Simulation summary

When CsF6Os (R-3m) (lattice parameters set to FrOsF6 values) is calculated with HSE06 (remark: doubtful: two programs disagree under PBEsol), the mean distance d_avg of the 12 nearest atoms from the Cs site is 3.366 Å.